cubic SnCo2Mn (Fm-3m, no. 225), Cd_Sn center, 25% Cd doping by PBEsol => total magnetic moment per cell 18.52 μ_B, max. atomic spin moment m_s 3.081 μ_B
tetragonal SnSr2O4 (P42/ncm, no. 138), Na_Sn center, 1 out of 4 by r²SCAN => total magnetic moment per cell 3 μ_B, max. atomic spin moment m_s 0.771 μ_B
orthorhombic MnLaO3, Cd_Mn center, 1 out of 8 by r²SCAN => total magnetic moment per cell 27 μ_B, max. atomic spin moment m_s 3.823 μ_B
trigonal RhNiKCl6 (P312, no. 149), Cl_i× center, periodic cell with 27 atoms by TM => total magnetic moment per cell 7 μ_B, max. atomic spin moment m_s 1.540 μ_B